{"formula": "Ni₂Co₂Ru", "sg": "C2/m", "case": "(100) surface, 3.6 Å thin film", "xc": "AM05", "WF [eV]": 4.70}